Simulation summary

formula  symmetry  functional  average Gd-site bond length (first coordination sphere) [angstrom]
Gd4 O7 Pd1  C2/m, monoclinic  DFT-PBEsol  2.444